DFT results

Q: What does DFT-r2SCAN give for VO [C2/m]?
A: The density is 5.70 g/cm³, the energy above competing phases is 37 meV/atom and the cohesive energy is 5.96 eV/atom.
In experiments on VO (Fm-3m), the cohesive energy is 1195 kJ/mol (heats of formation). In experiments on VO (rock-salt, Fm-3m), the density is 5.758 g/cm³ (287 K).

Q: What does DFT-HSE06 give for CsHg2F6 [P4/mmm]?
A: The density is 6.08 g/cm³.

Task: estimate the DFT-r2SCAN result for MgFe6Ge6 [P6/mmm].
Answer: density 7.34 g/cm³, energy above competing phases 25 meV/atom, cohesive energy 4.14 eV/atom and states at Fermi level 0.24 per eV per atom
As measured, it has a density of 7.3 g/cm³.

Task: estimate the DFT-r2SCAN result for HfPdAl [P63/mmc].
Answer: density 10.16 g/cm³, energy above competing phases 80 meV/atom, cohesive energy 5.37 eV/atom and states at Fermi level 0.59 per eV per atom

Q: What does DFT-PBE give for Pr2Zn3 [Immm]?
A: The density is 6.75 g/cm³, the energy above competing phases is 67 meV/atom and the states at Fermi level is 1.31 per eV per atom.

Task: estimate the DFT-r2SCAN result for Ni3CuAl2 [P-3m1].
Answer: density 7.12 g/cm³, energy above competing phases 12 meV/atom, cohesive energy 4.65 eV/atom and states at Fermi level 0.54 per eV per atom

Q: What does r2SCAN+U give for alpha-NaFeO2 [R-3m]?
A: The density is 4.33 g/cm³ and the energy above competing phases is -53 meV/atom.
In the lab, NaFeO2 (phase not stated) shows a density of 4.05 g/cm³.

Task: estimate the DFT-r2SCAN result for Mn4Co3Al [Im-3m].
Answer: density 7.29 g/cm³, cohesive energy 4.06 eV/atom and states at Fermi level 0.51 per eV per atom

Q: What does r2SCAN+U give for MnVWO6 [P42nm]?
A: The density is 6.56 g/cm³ and the energy above competing phases is 53 meV/atom.

Task: estimate the DFT-PBE result for Mn15Ga3Sb2 [I4/mmm].
Answer: density 8.01 g/cm³, energy above competing phases 40 meV/atom, cohesive energy 3.60 eV/atom and states at Fermi level 0.81 per eV per atom

Task: estimate the DFT-PBE result for AuUTe [P4/nmm].
Answer: density 11.88 g/cm³, energy above competing phases 94 meV/atom, cohesive energy 4.31 eV/atom and states at Fermi level 2.16 per eV per atom

Q: What does DFT-PBE give for Ni2Ir2Be3B [Cmmm]?
A: The density is 11.44 g/cm³, the energy above competing phases is 53 meV/atom, the cohesive energy is 5.65 eV/atom and the states at Fermi level is 0.17 per eV per atom.

Q: What does DFT-r2SCAN give for TiAu4ZnGa2 [P4/mmm]?
A: The density is 13.17 g/cm³, the energy above competing phases is 97 meV/atom, the cohesive energy is 3.42 eV/atom and the states at Fermi level is 0.35 per eV per atom.

Task: estimate the DFT-r2SCAN result for W4P [P-4m2].
Answer: density 16.58 g/cm³, energy above competing phases 74 meV/atom, cohesive energy 7.15 eV/atom and states at Fermi level 0.49 per eV per atom

Task: estimate the DFT-PBE result for MnSCl [Pmmn].
Answer: density 2.83 g/cm³, energy above competing phases 63 meV/atom, cohesive energy 3.58 eV/atom and states at Fermi level 0.17 per eV per atom

Task: estimate the DFT-r2SCAN result for Cs2Ti2O5 [R-3m].
Answer: density 4.08 g/cm³, energy above competing phases 89 meV/atom and cohesive energy 5.58 eV/atom

Q: What does DFT-PBE give for Mn2Pt3 [I4/mmm]?
A: The density is 15.63 g/cm³, the cohesive energy is 5.29 eV/atom and the states at Fermi level is 0.59 per eV per atom.

Task: estimate the r2SCAN+D3 result for SrCl2·2H2O [C2/c].
Answer: density 2.73 g/cm³ and energy above competing phases -21 meV/atom
Experimentally, SrCl2·2H2O (C2/c) has a density of 2.6715 g/cm³ (298 K).

Task: estimate the DFT-r2SCAN result for ZnPt(CN)2 [I4/mmm].
Answer: density 5.79 g/cm³, energy above competing phases 436 meV/atom and cohesive energy 5.11 eV/atom

Q: What does DFT-r2SCAN give for Mn4Fe11Ga5 [P4/mmm]?
A: The density is 7.86 g/cm³, the energy above competing phases is 21 meV/atom, the cohesive energy is 4.03 eV/atom and the states at Fermi level is 0.53 per eV per atom.

Q: What does DFT-r2SCAN give for HfMnIr2 [Fm-3m]?
A: The density is 16.17 g/cm³, the energy above competing phases is 20 meV/atom, the cohesive energy is 6.77 eV/atom and the states at Fermi level is 0.19 per eV per atom.

Task: estimate the DFT-r2SCAN result for Sr2GaRuO6 [P4/mmm].
Answer: density 6.16 g/cm³ and cohesive energy 5.25 eV/atom

Q: What does r2SCAN+U give for MnCrI5 [C2/m]?
A: The density is 4.76 g/cm³ and the energy above competing phases is 23 meV/atom.

Task: estimate the DFT-PBE result for Na2TaSbO6 [Fm-3m].
Answer: density 5.93 g/cm³, energy above competing phases 60 meV/atom and cohesive energy 5.23 eV/atom

Q: What does r2SCAN+U give for CeIr4Os3O12 [P-1]?
A: The density is 12.26 g/cm³.

Task: estimate the r2SCAN+rVV10 result for CuI2Cl4 [Iba2].
Answer: density 3.74 g/cm³, energy above competing phases 81 meV/atom and cohesive energy 2.16 eV/atom

Q: What does DFT-r2SCAN give for Gd5Pb3 [P63/mcm]?
A: The density is 9.57 g/cm³, the cohesive energy is 4.27 eV/atom and the states at Fermi level is 0.30 per eV per atom.

Q: What does DFT-PBE give for Na2SO4 [I-4]?
A: The density is 2.05 g/cm³ and the cohesive energy is 4.27 eV/atom.
As measured, Na2SO4 (Fddd) has a cohesive energy of 2877.2 kJ/mol (298 K). As measured, Na2SO4 (orthorhombic, Fddd) has a density of 2.663 g/cm³.

Q: What does DFT-PBEsol give for β-PdH?
A: The density is 10.57 g/cm³ and the states at Fermi level is 0.23 per eV per atom.

Task: estimate the DFT-r2SCAN result for GdYO3 [P3m1].
Answer: density 7.05 g/cm³, energy above competing phases 45 meV/atom and cohesive energy 7.08 eV/atom

Q: What does DFT-r2SCAN give for ThUOs6B2 [Fm-3m]?
A: The density is 17.97 g/cm³, the energy above competing phases is 129 meV/atom, the cohesive energy is 7.49 eV/atom and the states at Fermi level is 0.41 per eV per atom.

Task: estimate the DFT-PBE result for Ba2CuWO6 [I4/m].
Answer: density 7.39 g/cm³, energy above competing phases 43 meV/atom, cohesive energy 5.68 eV/atom and states at Fermi level 0.08 per eV per atom